Simulation summary

crystal; symmetry; case; functional; remark; hole mass (harmonic mean over directions) [m_e]
CdZn3S2Te2; P-4m2, tetragonal; +1.6% biaxial strain parallel to (001), zero out-of-plane strain; DFT (LDA); doubtful; 0.221